With rev-vdW-DF2, we obtain for CH3CH* → CH3C* + H* on the Mo/Si-terminated (110) surface of tetragonal MoSi2 (remark: not checked against measurements) a reaction energy with each species adsorbed separately of -0.46 eV.

Calculations on the reaction [C5H7O2]* + Ru(tmm)(CO)3 → [C5H7O2]Ru(tmm)(CO)2* + CO (Ru(tmm)(CO)3 = tricarbonyl(trimethylenemethane)ruthenium) at a full inhibitor layer of acetylacetone (enol) (bound by Hacac + OH* → C5H7O2* + H2O; 3.1 per nm²) on amorphous Ta2O5 with 4.7 OH per nm² (1.27 nm² cell) with rev-vdW-DF2//r2SCAN+rVV10 (remark: not checked against measurements; one patch of a glass that a learned potential made; the slab has a lower form) yield a reaction energy from the separated reactants to the adsorbed products of 1.16 eV and a reaction energy to the fully separated products, referenced to the separated reactants of 1.17 eV.

With optB88-vdW//rev-vdW-DF2, we obtain for Ru(OH)* → RuO* + H* on Ru(10-11) (remark: this method puts whole depositions too far uphill) a reaction energy with each species adsorbed separately of -0.07 eV.

With r2SCAN on r2SCAN+rVV10 geometries, we obtain for the reaction Si-C + HF → Si-F + H-C of one molecule with one Si-C bond in hydrogenated amorphous silicon carbonitride (a-SiCN:H, 39 at.% H, Si36N22C28H54 cell) (minimum from a search over such bonds) (remark: the same calculation in r2SCAN+rVV10 missed its lab check on reaction energies; the glass is a bond-switching model) an energy of the product minus that of the free molecule plus the empty glass of -2.54 eV.

Calculations on the reaction Ir(CH2CHCH2)2* → Ir(CH2CHCH2)* + CH2CHCH2* on Si-terminated IrSi(011) (axes b < a < c) with r2SCAN+rVV10//rev-vdW-DF2 (remark: this method puts whole depositions too far uphill) yield a reaction energy with each species adsorbed separately of -0.67 eV.

Calculations on the dissociation of adsorbed SiH2N(CH3)2 into adsorbed N(CH3)2 and SiH2 on the Si-terminated CoSi2(111) surface with RPBE//rev-vdW-DF2 (remark: not checked against measurements) yield a reaction energy with each species adsorbed separately of 0.35 eV.

Calculations on the reaction [C6H6N]* + MoCl5 → Cl* + [C6H6N]MoCl4 at a full inhibitor layer of aniline (bound by aniline + OH* → C6H6N* + H2O; 4.2 per nm²) on Cu2O(100) with 5.6 bridging OH per nm² (a model of copper's native oxide) (1.43 nm² cell) with rev-vdW-DF2//r2SCAN+rVV10 (remark: not checked against measurements; a surface atom is drawn up, over an unknown barrier; in the adsorbed product the ligand only bridges to the surface; other bonds change too) yield a reaction energy from the separated reactants to the adsorbed products of 0.76 eV.

With rev-vdW-DF2//r2SCAN+rVV10, we obtain for the etch step (*N)2SiF2 + COF2(g) → (*N)SiF3 + *N(COF) (COF2 breaking the Si-N back bond; once the site has reacted with 1 HF) on amorphous Si3N4 with 4.3 F and 4.3 NH per nm² (at the Si that starts bonded to F at 1.58, F at 1.58, N at 1.72 and N at 1.74 Å, whose 1.72 Å bond breaks, 1.16 nm² cell) (remark: not checked against measurements; its edge-sharing tetrahedra may be unusually reactive; one patch of a glass that a learned potential made; one site of one small amorphous model; the surface is metastable, as it has a lower form) a relative energy of the product (separated reactants = 0) of -1.12 eV.

Calculations on CH3F* → CH3* + F* on Al/Rh-terminated RhAl(110) with rev-vdW-DF2 (remark: not checked against measurements) yield a reaction energy with each species adsorbed separately of -1.16 eV.

With rev-vdW-DF2, we obtain for the reaction Rh(C2H4)2(Cp)* → Rh(cyclo[CCHCHCHCH])(C2H4)2* + H* on Rh(211) (remark: this method puts whole depositions too far uphill) a reaction energy with each species adsorbed separately of -1.42 eV.

Calculations on CH3C(O)CHC(O)CH2O* → CH3C(O)CHC(CH2)O* + O* on Cu(111) with rev-vdW-DF2 (remark: not checked against measurements) yield a reaction energy with each species adsorbed separately of 0.10 eV.

Calculations on the reaction Al(CH3CH(CH2)CH3)2(iPr-amd)* → Al(CH3CH(CH2)CH3)(iPr-amd)* + CH3CH(CH2)CH3* on Al/Co-terminated CoAl(110) (iPr-amd: N,N'-diisopropylacetamidinate) with rev-vdW-DF2 (remark: this method puts whole depositions too far uphill) yield a reaction energy with each species adsorbed separately of -1.05 eV.